DFT results

1. FeRhCoGa (1 1 0) (space group F-43m), 8.2 Å thick film: r2SCAN workfunction 4.7 eV
2. SrOs2O6 (10-11) (space group P-31m), 10.2 Å thick film: PBEsol workfunction 4.3 eV